Computed values

Calculations on the gas-phase ligand-exchange reaction ZrF4 + GeH4 → ZrHF3 + GeH3F with collision-limit rate theory on ωB97M-V//ωB97X-D3(BJ) (remark: not checked against measurements; no saddle was found, and the real rate may be far lower) yield a common logarithm of an upper bound on the second-order rate coefficient in cm³ molecule⁻¹ s⁻¹ at 100 °C in the infinite-pressure limit of -31.1, a common logarithm of an upper bound on the second-order rate coefficient in cm³ molecule⁻¹ s⁻¹ at 200 °C in the infinite-pressure limit of -26.2, a common logarithm of an upper bound on the second-order rate coefficient in cm³ molecule⁻¹ s⁻¹ at 300 °C in the infinite-pressure limit of -23.0 and a common logarithm of an upper bound on the second-order rate coefficient in cm³ molecule⁻¹ s⁻¹ at 400 °C in the infinite-pressure limit of -20.8.